DD-PBE0 run on MgB2GeO6 [R-3], at 4 GPa finished: computed energy band gap = 8.07 eV
rev-vdW-DF2 run on NaMnAs [P4/nmm] (remark: not the ground state) finished: heat of formation = -0.28 eV atom⁻¹
HSE06 hybrid DFT run on ZrTa3Pt2Ge4 [Cm], +1% uniaxial strain along [001] finished: N(E) within ~0.2 eV of EF = 0.281 states/eV per atom, elastic strain energy = 0.682 meV atom⁻¹, stress along the uniaxial loading direction (positive for tension) = 1.202 GPa
LC-ωPBE run on In2Si2O7 [C2/m], at 10 GPa finished: computed smallest direct gap = 10.67 eV, median ħω of optical transitions = 19.57 eV
mTASK run on Bi2SiN2O2 [P-3m1], on the lattice of Bi2CN2O2 finished: hole effective mass mh* harmonically averaged over directions = 1.048 m_e, median ħω of optical transitions = 6.221 eV
DFT (PBEsol) run on Sc4ZrFe5 [P4/mmm] finished: heat of formation = -0.10 eV atom⁻¹
HSE06 hybrid DFT run on CoRh6Ni [I4/mmm] finished: N(E) within ~0.4 eV of EF = 0.743 states/eV per atom, spin polarization P close to the Fermi level = -27.41 %, maximum site-projected spin moment = 2.470 Bohr magnetons
DFT (PBEsol) run on MnFe7 [Im-3m] finished: N(E) within ~0.2 eV of EF = 1.105 states/eV per atom, spin polarization P close to the Fermi level = 48.83 %, Voigt–Reuss–Hill shear modulus = 105.8 GPa, Young's modulus E in the Hill approximation = 276.6 GPa, elastic stiffness coefficient c11 = 324.7 GPa, elastic stiffness coefficient c12 = 197.0 GPa